Simulation summary

crystal & symmetry & system & theory & remark & result \\
\hline
orthorhombic perovskite GdGaO3 & - & interstitial sulfur & r2SCAN & - & ΔV_rel(S_i) 24.9 Å^3; change in the cell's net magnetic moment due to a single sulfur interstitial 0.00 μ_B \\
Ga5 Pd2 Sc5 & Immm, no. 71 & (103)-oriented surface & r2SCAN & - & work function 3.8 eV \\
Ag3 Al8 Cs1 Cu4 Te16 & I-4, no. 82 & (112)-oriented surface & r2SCAN & - & surface energy σ 0.2 J/m2 \\
Ge1 O4 Ti1 & Cmmm, no. 65 & - & r²SCAN+rVV10 & - & mass density 5.20 g/cm^3; decomposition energy ΔEd (compound minus competing phases) 13 meV per atom; cohesive energy 6.02 eV/atom \\
K2Nb3Br9 & C2/m & - & HSE06 & - & calculated band gap 1.4 eV \\
Ag8 Sn3 & P21/m, no. 11 & (010)-oriented surface, slab: large & r2SCAN & - & H2O adsorption energy (r2SCAN) -0.24 eV; NH3 adsorption energy (r2SCAN) -0.46 eV; r²SCAN relative adsorption energy ΔΔE_ads(H2O − NH3) 0.218 eV \\
Ga3 Ge1 Zr4 & Imm2, no. 44 & (001)-oriented surface, slab: large & r2SCAN & - & Ead of H using r²SCAN -0.54 eV; Ead of N using r²SCAN -1.55 eV; E_ads(H) − E_ads(N) (r2SCAN) 1.01 eV \\
La4TeS3 & R-3m & - & r2SCAN & - & formation energy from the elements -2.3 eV/atom \\
Bi1 Nd1 O1 S2 & P4/nmm, no. 129 & - & vdW-DF3-opt2 & - & average volume per atom 22 Å³ per atom \\
Ga1 S2 Sc6 Te3 & C2/m, no. 12 & - & r²SCAN+rVV10 & - & compression modulus 79 GPa \\
As2 Cu1 Lu1 Mg1 & P3m1, no. 156 & - & r²SCAN+rVV10 & - & compression modulus 77 GPa \\
CaAsS3 & P21/c & - & an optimally tuned hybrid (PBE-based) & - & tuned fraction of short-range exact exchange 28.6 %; spread Ω of the Wannier function used in the optimal tuning 2.10 Å² \\
ThCoC2 & Amm2 & (102) surface, no spin & r2SCAN & - & surface energy σ 1.8 J/m2 \\
VO2(B) & C2/m, no. 12 & element: V & PBEsol+U+V (U and V by linear response) & - & largest magnetic moment on any atom calculated with PBEsol+U+V 0.86 μ_B \\
Cl6 Mn1 Sr2 & P21/c, no. 14 & - & r²SCAN+U & the magnetic order is undecided & magnetic moment 0.0 Bohr magnetons per atom \\
Al1 Y2 Zn7 & P-4m2, no. 115 & - & r2SCAN & - & average volume per atom 18 Å³ per atom \\
Al1 Ba1 In1 Se4 & P4/nbm, no. 125 & - & HSE06 & - & calculated band gap 2.6 eV \\
Al1 Si1 Y1 & Cmcm, no. 63 & (130)-oriented surface & r2SCAN & on (130), next to Al, Si and Y & r2SCAN energy of H2 fragments coadsorbed on neighboring sites -0.51 eV \\
Hf3 O1 Y1 & Pm-3m, no. 221 & - & r2SCAN & - & average volume per atom 19 Å³ per atom \\
TiSn15H64 & P1 & (-111) surface & r²SCAN+rVV10 & - & surface energy σ 0.1 J/m2 \\
Ru1 Te1 Zr1 & F-43m, no. 216 & (110)-oriented surface & r2SCAN & - & ionisation energy 3.8 eV \\
Ge4 Sc2 Ta3 & P21/c, no. 14 & - & r2SCAN & - & formation energy from the elements -0.7 eV/atom \\
Bi1 Ga1 Sn2 & R3m, no. 160 & - & r2SCAN & - & magnetic moment 0.0 Bohr magnetons per atom \\
Ba1 Li1 Sb1 & P63/mmc, no. 194 & temperature: 300 & r2SCAN & - & LTC in the direction of easiest heat flow at 300 K from the phonon Boltzmann equation at the r2SCAN level 3.69 W m-1 K-1; direction-averaged phonon thermal conductivity of the isotopically pure crystal at 300 K from the Boltzmann transport equation with r2SCAN 3.61 W m-1 K-1; 4ph scattering rate Γ_4ph normalised by the total rate for heat-carrying modes at 300 K (BTE with r2SCAN force constants) 26.1 %; Λ at κ_cum/κL = 0.5 (r2SCAN phonon BTE, 300 K) 24.5 nm; lattice contribution to the thermal conductivity along a at 300 K (Boltzmann transport, r2SCAN functional) 3.69 W m-1 K-1; κ_lat,b (300 K, BTE, r2SCAN) 3.69 W m-1 K-1 \\